formula & space group & theory & principal component of the electric field gradient at the strontium site [×10²¹ V/m²] & EFG asymmetry parameter η at the Sr site & magnitude of C$_{Q}$(Sr) [MHz] & highest Sr NQR frequency [MHz] & principal component of the electric field gradient at the bismuth site [×10²¹ V/m²] & EFG asymmetry parameter η at the Bi site \\
\hline
tetragonal BiPd$_{4}$Sn$_{3}$Sr$_{2}$ & P$\bar{4}$m2 & r²SCAN & -0.91 & 0.56 & 6.70 & 1.09 & -44.0 & 0.00 \\